Simulation summary

Ba4Nb2O9 [P321], (11-20) slab
functional: r2SCAN
surface formation energy: 0.77 J m-2

Y2Cu3Si [Pmm2], (110) surface
functional: r2SCAN
surface formation energy: 1.30 J m-2

Ti4Ga2AlGe5 [I-4m2], (114) slab
functional: PBEsol
surface formation energy: 1.61 J m-2

Hf2AlSi [Amm2], (001) slab
functional: r2SCAN
surface formation energy: 2.17 J m-2

BaMg2Ga2N4 [P4/m], (120) surface
functional: r2SCAN
surface formation energy: 1.04 J m-2

NaPd6Si4 [P-6m2], (0001) slab
functional: r2SCAN
surface formation energy: 1.22 J m-2

LiSnSbSe3 [P3m1], (10-11) slab
functional: r2SCAN+rVV10
surface formation energy: 0.37 J m-2

ZrCoSn [P-62m], (10-11) slab
functional: r2SCAN
surface formation energy: 1.67 J m-2

CaNiGa2 [Cmcm], (010) slab, without spin polarization
functional: r2SCAN
surface formation energy: 0.89 J m-2

Ti2Ta2C3 [C2/m], (31-1) slab
functional: r2SCAN
surface formation energy: 2.16 J m-2

Zr2CoAs [P2_1/m], (10-1) slab
functional: r2SCAN
surface formation energy: 1.52 J m-2

B20 MnSi [P2_13], (100) slab
functional: r2SCAN
surface formation energy: 1.86 J m-2

PtIn7Se20 [P1], (100) slab
functional: r2SCAN+rVV10
surface formation energy: 0.24 J m-2

LiCa7(O2)8 [P1], (100) slab
functional: r2SCAN
surface formation energy: 0.52 J m-2

MgSc2S4 [Fd-3m], (310) surface
functional: r2SCAN+rVV10
surface formation energy: 0.92 J m-2

Pt3CuAs8 [R-3], (0001) slab
functional: r2SCAN+rVV10
surface formation energy: 1.46 J m-2

TlS [R-3m], (10-14) slab
functional: r2SCAN
surface formation energy: 0.21 J m-2

CuGa [Pnma], (210) slab
functional: RPBE
surface formation energy: 0.59 J m-2

zinc blende InSb, (110) slab
functional: r2SCAN
surface formation energy: 0.45 J m-2

Mg2Cd3Se5 [Cmc21], (310) surface
functional: r2SCAN
surface formation energy: 0.39 J m-2

La2Ni [Pnma], (001) slab, without spin polarization
functional: PBEsol
surface formation energy: 0.80 J m-2

Ti15TaS32 [R-3m], (02-21) slab
functional: r2SCAN
surface formation energy: 0.63 J m-2

Cs2AgNbS4 [Fddd], (012) surface
functional: r2SCAN+rVV10
surface formation energy: 0.26 J m-2

cubic perovskite CaHfO3 [Pm-3m], (100) slab
functional: r2SCAN+rVV10
remark: perhaps lowered by a distortion
surface formation energy: 1.32 J m-2